DFT results

When Hf8O13 (space group R-3) (on the lattice of Ti8O13) is calculated with AM05, the theoretical Eg is 0.3 eV. We ran PBEsol on NaCl-type indium(III) antimonide (-0.5% strain applied along the [111] axis) and found that its a is 6.038 angstrom, its density ρ is 7.137 g/cm3, its average nearest-neighbor distance ⟨dNN⟩ is 3.019 angstrom, its minimum distance from In to its nearest neighbors is 3.019 angstrom, its distance from indium to the furthest atom in its first coordination sphere is 3.019 angstrom and its ⟨ε⊥⟩ is 0.240 %. Experiment gives unstrained InSb (cubic, F-43m) a density of 5.78 g/cm³. We ran PBE on In7P6As (space group Imm2) (-1% uniaxial strain along [001]) and found that its V/N is 27 Å^3/atom. We ran r²SCAN on ordered Cd₀.₃₇₅Zn₀.₆₂₅ (space group #25) (P = 12 GPa) and found that its electronic DOS in a window of about ±0.2 eV centered on the Fermi energy is 0.205 states/eV per atom. When Li2PNO2 (space group Cmc21) (+1% biaxial strain in the (010) plane) is calculated with revPBE+D3(BJ), the theoretical minimum vertical band gap is 5.993 eV. We ran r²SCAN on In₆N₅P (space group #156) and found that its V/N is 17 Å^3/atom. We ran r2SCAN+D3(BJ) on ordered MoS₀.₅SeTe₀.₅ (space group #6) (under uniaxial strain of -3% in the [010] direction, other dimensions fixed) and found that its total energy per atom referenced to zero strain is 11.87 meV atom⁻¹ and its uniaxial stress (+ tensile, − compressive) is -6.098 GPa. We ran PBEsol on Cu2SeTe (space group P-6m2) (-0.8% uniaxial strain along [0001]) and found that its electronic DOS in a window of about ±0.2 eV centered on the Fermi energy is 0.539 states/eV per atom, its mean Fermi speed is 6.873 10⁵ m/s, its total energy per atom referenced to zero strain is 0.310 meV atom⁻¹ and its uniaxial stress (+ tensile, − compressive) is -0.558 GPa. We ran HSE06 on β-quartz silicon dioxide (+1% strain applied along the [0001] axis) and found that its theoretical Eg is 7.5 eV. As measured, unstrained SiO2 (quartz, P3121) has a band gap of 9.0 eV (approximate). We ran LDA on HfSiC₂ (space group #115) and found that its min. optical phonon freq. at Γ (imag. as negative) is 215.1 cm⁻¹. We ran PBEsol on Cu₆SbAsSe₈ (space group #38) (under biaxial strain of +1.5% in the (001) plane) and found that its V/N is 22 Å^3/atom. We ran PBEsol on cubic Ca₃PCl₃ ([110], [001] shear strain component = +1.2%) and found that its theoretical minimum vertical band gap is 1.622 eV. When SiC (space group P3m1) (+2% uniaxial strain along [0001]) is calculated with HSE06@PBE, the theoretical minimum vertical band gap is 3.921 eV. Experimentally, unstrained SiC (cubic, F-43m) has a smallest direct gap of 6.0 eV (300 K). We ran r²SCAN on niobium phosphide (space group #194) and found that its V/N is 16 Å^3/atom. We ran PBE on TaNb₅N₆ (space group #25) (-2% strain applied along the [100] axis) and found that its total energy per atom referenced to zero strain is 7.411 meV atom⁻¹ and its uniaxial stress (+ tensile, − compressive) is -10.66 GPa. When ordered Ge₀.₂₅Si₀.₇₅C (space group #8) ([001], [010] shear strain component = +1.5%) is calculated with AM05, the theoretical Eg is 2.1 eV. When VTaC₂ (space group #166) is calculated with rSCAN, the electronic DOS in a window of about ±0.2 eV centered on the Fermi energy is 0.396 states/eV per atom and the mean Fermi speed is 5.028 10⁵ m/s. When hcp Ru (space group P63/mmc) (-2.4% biaxial strain in the (11-20) plane) is calculated with MACE-MPA-0 (machine-learned potential) (remark: without LO-TO splitting), the highest phonon wavenumber at q = 0 (without LO–TO splitting) is 257 cm⁻¹. We ran HSE06@PBE on a free-standing 2D crystal of ordered HfS₁.₅Se₀.₅ (ΔL/L0 = +3% along the in-plane direction orthogonal to a shortest lattice vector, other dimensions clamped) and found that its theoretical minimum vertical band gap is 1.963 eV. We ran LDA on SiNi3 (space group Pm-3m) (on the lattice of PtNi3) (remark: doubtful) and found that its electronic DOS in a window of about ±0.2 eV centered on the Fermi energy is 0.503 states/eV per atom. We ran LDA on SnAsGe₂ (space group #25) (P = 8 GPa) and found that its mean Fermi speed is 10.05 10⁵ m/s. When ordered Hg₀.₅Zn₀.₅Se₀.₅Te₀.₅ (space group #156) is calculated with PET-MAD-S 1.6 (machine-learned potential), the formation energy per atom is -0.5 eV atom⁻¹. We ran PBE on LiScMn2O4 (space group P4/mmm) (on the lattice of LiScFe2O4) and found that its electronic DOS in a window of about ±0.2 eV centered on the Fermi energy is 0.272 states/eV per atom, its spin polarization near the Fermi level is -43.06 % and its maximum local spin moment is 2.908 μ_B. When mercury(II) chloride (space group #122) is calculated with PBE (remark: doubtful: it relaxed to a cell whose proportions differ from the given one's by over 8%), the arithmetic mean of the Voigt and Reuss shear moduli is 1.30 GPa, the Hill-averaged Young's modulus is 3.41 GPa, the elastic constant C11 is 4.18 GPa, the elastic constant C12 is 1.44 GPa, the elastic constant C13 is 4.43 GPa and the elastic constant C33 is 8.62 GPa. We ran PBEsol on BaSrZrGeO₆ (space group #216) (in the unit cell of BaSrZrSnO₆) (remark: doubtful) and found that its hole conductivity effective mass (directional harmonic mean) is 1.222 m_0. We ran r²SCAN on Ti₄VN₅ (space group #166) (under biaxial strain of +1.5% in the (11-20) plane) and found that its V/N is 10 Å^3/atom. When MgMnOS (space group Cm) is calculated with PBE, the net spin moment is 0.0 μB/atom. We ran PBEsol+D3 on H₁₂CuSnN₂O₆ (space group #2) (+3% (100) biaxial strain, out-of-plane dimension fixed) and found that its conduction-band effective mass is 3.40 m_0. We ran PBEsol on CdInGaSe₄ (space group #82) (under biaxial strain of -3% in the (110) plane) and found that its conduction-band effective mass is 0.10 m_0. When TiSi2GeO8 (space group P-1) (at 12 GPa) is calculated with r²SCAN, the a is 4.294 angstrom, the lattice parameter b is 5.067 angstrom, the c is 5.078 angstrom, the density ρ is 4.982 g/cm3 and the average nearest-neighbor distance ⟨dNN⟩ is 1.776 angstrom. When ReAu₂Cl₆ (space group #148) is calculated with LDA (remark: not the ground state; doubtful), the compression modulus is 45 GPa. When GaBNAs (space group #187) is calculated with PET-OMat-S+D3(BJ) (machine-learned potential) (remark: without LO-TO splitting), the highest phonon wavenumber at q = 0 (without LO–TO splitting) is 900 cm⁻¹.